Calculated properties

1. low-density amorphous structure of InGaZnO4 at 5.24 grams per cubic centimetre, Zn atom (with a share of the trapped electrons; neighbours O at 1.95 and 2.18 Å; H at 1.97 Å; nearest metal In at 2.61 Å; 1.47 Å from the defect) at an O vacancy holding one H (charge -1; as H on metal; the missing O was bonded to 1 In, 1 Ga and 1 Zn; nearest metals Zn at 1.5 Å, Ga at 1.9 Å, In at 2.2 Å, Zn at 2.7 Å and In at 3.1 Å): LAK ΔSCF on r2SCAN geometries (remark: not checked against measurements; a learned potential made the glass; metals trap two of the electrons, and in HSE06 such forms are almost never as stable as charge +1; without the cell's charged background, about 0.2 eV higher per unit of positive charge) Zn 2p core-level shift (CLS) from the mean Zn binding energy in the pristine film 0.62 eV